SnGaSbSe5 in #62 was studied in r2SCAN+rVV10, where its net magnetization equals 0.00 μ_B/atom.
Within r2SCAN, Ga2ZnRh3FeTi in #25 is found to have a net magnetization of 0.00 μ_B/atom.
Li2NiMo3N6 in P63/mcm was studied in r2SCAN, where its net magnetization equals 0.00 μ_B/atom.
the scandium tin fluoride ScSnF7 in #74 was studied in r2SCAN, where its net magnetization equals 0.00 μ_B/atom.
Within r2SCAN, lanthanum yttrium oxide (LaYO3) in #73 is found to have a net magnetization of 0.00 μ_B/atom.
Within r2SCAN+rVV10, IrAsS3 in #62 is found to have a net magnetization of 0.00 μ_B/atom.
Within r2SCAN, Cs2TlGaO4 in I-4 is found to have a net magnetization of 0.00 μ_B/atom.
Within r2SCAN, ScSbO4 in P2/c is found to have a net magnetization of 0.00 μ_B/atom.
the molybdenum germanide Mo3Ge2 in #67 was studied in r2SCAN, where its net magnetization equals 0.00 μ_B/atom.
LaInGa2O6 in C2/c was studied in r2SCAN, where its net magnetization equals 0.00 μ_B/atom.
Cu2CoGeAs3 in #12 was studied in r2SCAN+rVV10, where its net magnetization equals 0.00 μ_B/atom.
Within r2SCAN+U+rVV10, Co2Sb2O5 in #88 is found to have a net magnetization of 0.00 μ_B/atom.
the copper ruthenium oxide CuRuO4 in #14 was studied in r2SCAN+rVV10, where its net magnetization equals 0.00 μ_B/atom.
Within r2SCAN, the scandium molybdenum nitride Sc3MoN5 in #12 is found to have a net magnetization of 0.00 μ_B/atom.
GeSi in #51 was studied in r2SCAN+rVV10, where its net magnetization equals 0.00 μ_B/atom.
Within r2SCAN, the Hf-In-Ga compound Hf22In13Ga7 in #107 is found to have a net magnetization of 0.00 μ_B/atom.